r2SCAN+rVV10 predicts that a free-standing (110) film of 2 cation layers cut from non-polar orthorhombic (Pbcn) ZrO2 (indexed on a 5.0 × 5.6 × 5.2 Å cell, bare, held to its symmetry) (remark: not checked against measurements; the Pbcn crystal isn't quite a minimum; keeps its phase only while its symmetry is held) has an average Bader charge per cation in cation layer 1 from each surface, both sides averaged of 2.63 e.
r2SCAN+rVV10 gives a free-standing (001) film of 6 cation layers cut from θ (C2/m) Al2O3 (indexed on a 11.8 × 2.9 × 5.6 Å cell, 2×1 cell, with 2 HF taken up on each face per 34 Å² cell) (remark: not checked against measurements) an average Bader charge per cation in cation layer 1 from each surface, both sides averaged of 2.51 e, an average Bader charge per cation in cation layer 2 from each surface, both sides averaged of 2.50 e and an average Bader charge per cation in cation layer 3 from each surface, both sides averaged of 2.50 e.
r2SCAN+rVV10 predicts that a free-standing HfO₂ slab (parent phase: polar orthorhombic Pca21, orientation: (100), cation layers: 6) (c as the polar axis, biaxial strain of +1.5%, no adsorbates) (remark: not checked against measurements; it may have no barrier to the lower form; only metastable) has an average Bader charge per cation in cation layer 1 from each surface, both sides averaged of 2.59 e, an average Bader charge per cation in cation layer 2 from each surface, both sides averaged of 2.66 e and an average Bader charge per cation in cation layer 3 from each surface, both sides averaged of 2.67 e.
r2SCAN+rVV10 predicts that a free-standing Hf₀.₅Zr₀.₅O₂ slab (parent phase: polar orthorhombic Pca21, orientation: (100), cation layers: 6) (polarization along the c axis, alternating Hf/Zr layers, coverage of 2 H₂O per 26 Å² on each surface) (remark: not checked against measurements) has an average Bader charge per cation in cation layer 1 from the P+ surface of 2.66 e, an average Bader charge per cation in cation layer 2 from the P+ surface of 2.67 e, an average Bader charge per cation in cation layer 3 from the P+ surface of 2.67 e, an average Bader charge per cation in cation layer 4 from the P+ surface of 2.67 e, an average Bader charge per cation in cation layer 5 from the P+ surface of 2.67 e and an average Bader charge per cation in cation layer 6 from the P+ surface of 2.69 e.
r2SCAN+rVV10 gives a free-standing (10-10) film of 6 cation layers cut from wurtzite (P63mc) AlN (2×1 cell, with 2 H2O taken up on each face per 31 Å² cell) (remark: not checked against measurements) an average Bader charge per cation in cation layer 1 from each surface, both sides averaged of 2.44 e, an average Bader charge per cation in cation layer 2 from each surface, both sides averaged of 2.42 e and an average Bader charge per cation in cation layer 3 from each surface, both sides averaged of 2.42 e.
r2SCAN+rVV10 gives a free-standing (10-10) film of 2 cation layers cut from wurtzite (P63mc) ZnO (bare) (remark: not checked against measurements; the film left that phase as it relaxed, and what it became depends on the search) an average Bader charge per cation in cation layer 1 from each surface, both sides averaged of 1.24 e.
r2SCAN+rVV10 predicts that a free-standing (100) film of 12 cation layers cut from rock salt (Fm-3m) GaN (bare) (remark: not checked against measurements) has an average Bader charge per cation in cation layer 1 from each surface, both sides averaged of 1.67 e, an average Bader charge per cation in cation layer 2 from each surface, both sides averaged of 1.71 e, an average Bader charge per cation in cation layer 3 from each surface, both sides averaged of 1.74 e, an average Bader charge per cation in cation layer 4 from each surface, both sides averaged of 1.73 e, an average Bader charge per cation in cation layer 5 from each surface, both sides averaged of 1.74 e and an average Bader charge per cation in cation layer 6 from each surface, both sides averaged of 1.74 e.
r2SCAN+rVV10 gives an unsupported ultrathin film of alpha-phase Ga₂O₃ (corundum, R-3c) consisting of 6 cation layers parallel to (0001) (Miller indices referred to a 5.0 × 5.0 × 13.4 Å cell, 1 H₂O adsorbed per 22 Å² surface cell on each side) (remark: not checked against measurements) an average Bader charge per cation in cation layer 1 from each surface, both sides averaged of 1.95 e, an average Bader charge per cation in cation layer 2 from each surface, both sides averaged of 1.98 e and an average Bader charge per cation in cation layer 3 from each surface, both sides averaged of 1.97 e.
r2SCAN+rVV10 predicts that a substrate-free ultrathin film of anatase-type TiO₂ (parent space group I41/amd, (101) orientation, 4 cation layers) (relaxed in-plane lattice parameters, as-cut surface areas, clean surfaces) (remark: not checked against measurements) has an average Bader charge per cation in cation layer 1 from each surface, both sides averaged of 2.30 e and an average Bader charge per cation in cation layer 2 from each surface, both sides averaged of 2.35 e.
r2SCAN+rVV10 gives a freestanding MgO thin film with (210) surfaces and 16 cation layers derived from the Fm-3m rocksalt structure (before adsorption) (remark: not checked against measurements) an average Bader charge per cation in cation layer 1 from each surface, both sides averaged of 1.66 e, an average Bader charge per cation in cation layer 2 from each surface, both sides averaged of 1.66 e, an average Bader charge per cation in cation layer 3 from each surface, both sides averaged of 1.67 e, an average Bader charge per cation in cation layer 4 from each surface, both sides averaged of 1.67 e, an average Bader charge per cation in cation layer 5 from each surface, both sides averaged of 1.67 e and an average Bader charge per cation in cation layer 6 from each surface, both sides averaged of 1.67 e.